Calculated properties

[transition-state theory on HSE06-D3(BJ)//r2SCAN+rVV10 with a ωB97M-V cluster correction] hydrogen-passivated silicon (110) surface outside the reaction site, reaction SnH4(g) → SnH3* + H* (dissociative adsorption) at two bonded surface atoms (bare Si and bare Si), 1.25 nm² cell (remark: r2SCAN+rVV10 missed its lab check on barriers): base-10 logarithm of the per-site rate (s⁻¹, per free site) of barrier crossing from the gas at 1 Torr and 600 °C = 4.5, base-10 logarithm of the per-site rate (s⁻¹, per free site) of barrier crossing from the gas at 1 Torr and 800 °C = 4.2, base-10 logarithm of the per-site rate (s⁻¹, per free site) of barrier crossing from the gas at 1 Torr and 1000 °C = 3.9, base-10 logarithm of the rate constant (s⁻¹) at 400 °C, with the adsorbed state as the initial state = 11.1, base-10 logarithm of the rate constant (s⁻¹) at 600 °C, with the adsorbed state as the initial state = 11.3, base-10 logarithm of the rate constant (s⁻¹) at 800 °C, with the adsorbed state as the initial state = 11.5
[DFT (r2SCAN)] an interstitial O2 molecule in amorphous In-Ga-Zn oxide (In:Ga:Zn = 2:1:1), charge -2, as a peroxide ion, with O bonded to Zn at 2.04 Å, Zn at 2.26 Å, In at 2.48 Å, and O bonded to Ga at 2.08 Å, In at 2.29 Å (remark: a learned potential made the glass): O–O bond distance = 1.486 angstrom, ω_max of the defect (harmonic, host fixed) = 861 1/cm, mean atoms-in-molecules (AIM) charge of that oxygen = -0.72 e
[ωB97M-V//ωB97X-D3(BJ)] gaseous BH2(NH2), name: aminoborane: weight of N-centered 2p orbitals in the vertical-ionization hole orbital = 83 %, weight of B-centered 2p orbitals in the vertical-ionization hole orbital = 14 %, root-mean-square orbital radius r_rms of the electron removed by vertical ionization = 1.1 angstrom
[CCSD(T)//ωB97X-D3(BJ)] electron-induced loss of a singly charged hydrogen cation from gas-phase InH2(PH3) leaving neutral InH(PH3) and 2 free electrons (remark: not checked against measurements): Eth (thermochemical, 0 K) = 15.13 eV
[r2SCAN+rVV10] monoclinic (P21/c) Hf0.5Zr0.5O2 with Al on 12.5% of the cation sites, Ti on 6.25% of the cation sites and compensating vacancies on 3.12% of the O sites, stress-free, one quasi-random Hf13Zr13Al4Ti2O62 cell: mean Z* of Al = 3.32 e, mean Z* of Hf = 5.14 e, mean Z* of Zr = 5.14 e, mean Z* of Ti = 5.05 e, mean Z* of O = -2.53 e
[RPBE//r2SCAN+rVV10] rearranged form of fluorinated rutile TiO2(110), with terminal F and bridging F, after adsorbing 7.0 HF per nm², removal of one surface atom as H2O(g), 1.15 nm² cell (remark: not checked against measurements; a rebuilt layer, which a real surface needn't reach; an upper bound; sensitive to the slab's thickness): ΔE_removal at the most favorable site found, with any ligands drawn from the surface = 0.47 eV
[ωB97X-D3(BJ)] intermediate of the gas-phase ligand exchange TiF4 + Al(N(CH3)2)3 → Ti(N(CH3)2)F3 + Al(N(CH3)2)2F, singlet, with both the old and the new bonds: distance between the Ti and F atoms whose bond is broken in the reaction = 2.17 angstrom, Mayer bond order for the titanium–fluorine bond that undergoes cleavage in the reaction = 0.32, distance between the Al and N atoms whose bond is broken in the reaction = 1.88 angstrom, Mayer bond order for the aluminum–nitrogen bond that undergoes cleavage in the reaction = 0.74, Ti-N bond distance (bond that forms during the reaction) = 2.23 angstrom, MBO(Ti–N) for the bond formed during the reaction = 0.49
[transition-state theory on HSE06-D3(BJ)//r2SCAN+rVV10] AlN(10-10) with full NH2 coverage of the surface Al sites and full H coverage of the surface N sites (one per site), reaction N-H* + N-AlEt2* → (N)2AlEt* + C2H6 (later ligand exchange; following N-H* + AlEt3 → N-AlEt2* + C2H6; the grafted Al is bonded to one N and one NH2 of the surface), 0.93 nm² cell (remark: r2SCAN+rVV10 missed its lab check on barriers; a higher saddle may lie on the way; a lower path may exist): lg(k/s⁻¹) at 100 °C = -5.2, lg(k/s⁻¹) at 200 °C = -1.4, lg(k/s⁻¹) at 300 °C = 1.1, lg(k/s⁻¹) at 400 °C = 2.8
[DFT (PBEsol)] rutile-type TiO2 with 2 substitutional La on the Ti sublattice and 1 vacancy on the O sublattice per 8-formula-unit cell, lowest arrangement found, (001) film at 0% biaxial strain, space group P1, the ideal rutile cell's axes a ≤ b, single domain at 0 K and fixed strain (remark: the same calculation in r2SCAN+rVV10 missed its lab check; the rutile cell is partly reconstructed; undoped rutile TiO2 comes out much too soft): lowest principal value of the static dielectric constant κ = 13.6, median eigenvalue of the static permittivity tensor εs = 33.6, highest principal value of the static permittivity tensor = 34.4
[RPBE//r2SCAN+rVV10] bare alpha-Al2O3(0001), reaction Al* + SiF4(g) → [1 Si in Al's place, with 1 F adsorbed]* + AlF3(g) at a top Al atom (originally bonded to 3 O), 1.37 nm² cell (remark: not checked against measurements): ΔE_conv = -0.92 eV
[transition-state theory on PBE0-D3(BJ) with Lindemann falloff] gas-phase reaction MoO2(acac)2 → MoO2(CH3C(O)CHC(CH2)O) + Hacac, Hacac: acetylacetone (enol), acac: acetylacetonate (remark: the same calculation in ωB97M-V missed its lab check on main-group rates; the saddle lies below the separated products): log₁₀ of the unimolecular rate constant k_uni (s⁻¹) at 300 °C in 100 Pa of N2 = -2.9
[ωB97M-V//r2SCAN+rVV10] a-Si3N4 with 4.3 NH2/nm² and 4.3 NH/nm², (diisopropylamino)silane adsorbed, 1.16 nm² cell (remark: not checked against measurements; one patch of a glass that a learned potential made; the slab has a lower form): molecular adsorption energy (negative if bound) = -0.78 eV
[hybrid DFT (HSE06)] m-ZrO2, N_i, charge 0, spin 1/2, about C1 symmetry, nucleus: Zr with 7 O at 2.10 to 2.32 Å and 1 N at 2.20 Å, 2.2 Å from the atom with the most spin (remark: this charge is never the stable one; the isotropic part is numerically unsure by about 3 MHz; the isotropic part lacks core polarization): smallest-magnitude principal value of the ⁹¹Zr hyperfine tensor = 3.58 MHz, A(⁹¹Zr) principal value (middle in magnitude) = 5.88 MHz, largest-magnitude principal value of the ⁹¹Zr hyperfine tensor = 6.37 MHz
[r2SCAN + T-matrix and Boltzmann transport] ZnInGaO4 [#160], Sc_In, ordered model, neutral, 1e20 defects/cm³ (remark: this method missed its lab check; the real, disordered material conducts heat much less well): in-plane (⊥ c) lattice thermal conductivity at room temperature = 25.7 W m⁻¹ K⁻¹, lattice thermal conductivity along the c axis at room temperature = 18.9 W m⁻¹ K⁻¹
[rev-vdW-DF2] the reaction MoO2F2* → MoOF2* + O* on Mo(321) (remark: it probably has a faster way to split): stretched Mo-O bond length in the TS geometry (bond breaking) = 2.71 angstrom, TS imaginary mode frequency with a frozen slab (absolute value) = 131 1/cm, q_Bader(ads) at the TS = -2.31 e, ΔE_ZPE‡ for the forward reaction = -0.02 eV
[RPBE] In at the (10-11)[1-210] symmetric tilt grain boundary of hcp Ru, one solute atom per 0.66 nm² (remark: the same calculation in r2SCAN missed its lab check): segregation energy at the preferred site with respect to the substitutional position in bulk Ru (negative = exothermic) = -0.34 eV
[r2SCAN+rVV10 on r2SCAN geometries] interstitially incorporated Cu in amorphous Na2Si2O5, charge -1, Fermi level at mid-gap, mean over cells' lowest sites (remark: not checked against measurements; a learned potential made the glass): formation energy with μ_Cu = E(bulk Cu) = 3.53 eV, solution energy relative to an isolated Cu atom = -0.60 eV
[rev-vdW-DF2] surface step Si2H6* + Cl* → SiH3SiH2* + HCl* on δ-Ni2Si(100) terminated by Ni, with Miller indices referred to axes b < a < c (remark: not checked against measurements; a bond is so stretched that an adsorbate may be little more than its pieces): reaction energy E_rxn, non-interacting separate adsorbates = 0.94 eV
[ωB97M-V//ωB97X-D3(BJ)] gas-phase dissociation B(SiMe3)Cl2⁺ → BCl2⁺ + SiMe3 (remark: not checked against measurements): energy of dissociation at 0 K = 2.35 eV
[ωB97M-V//ωB97X-D3(BJ)] gas-phase dissociation Se(NH2)(NEtMe)⁺ → Se(NEtMe)⁺ + NH2 (remark: not checked against measurements; the ion is at best metastable): energy of dissociation at 0 K = 2.51 eV
[PW6B95-D3(BJ)//ωB97X-D3(BJ)] an intermediate of the gas-phase ligand exchange Cu(iPr-amd) + AlH3 → CuH + AlH2(iPr-amd), singlet, with both the old and the new bonds; iPr-amd: N,N'-diisopropylacetamidinate (remark: not checked against measurements): enthalpy relative to the separated reactants at 298 K = -275.2 kJ/mol
[r2SCAN+rVV10] polar orthorhombic (Pca21) HfO2 with La on 6.25% of the cation sites and compensating vacancies on 1.56% of the O sites, stress-free, one quasi-random Hf30La2O63 cell, uniform polarization reversal with the polar and spacer layers swapping roles (remark: not checked against measurements): energy of the switched state relative to the initial state, with the dopant sites unchanged = 30.7 meV per formula unit, c-axis spontaneous polarization, half the polarization change on switching = 47.3 μC/cm2
[PBE0-D3(BJ)] gas-phase reaction SiHMe3 → SiMe2 + CH4: absolute value of the TS imaginary frequency = 1211 1/cm, TS Si-H bond distance (cleaving bond) = 1.523 angstrom, TS Si-C bond distance (cleaving bond) = 2.229 angstrom, internuclear distance of the partially formed C-H bond in the activated complex = 1.485 angstrom
[ωB97M-V with measured sublimation enthalpies] reaction RhCl(PF3)2(g) + O2(g) → Rh(s) + 2 POF3(g) + 1/2 Cl2(g) (remark: this method missed its lab check): enthalpy of reaction at 298 K = -5.45 eV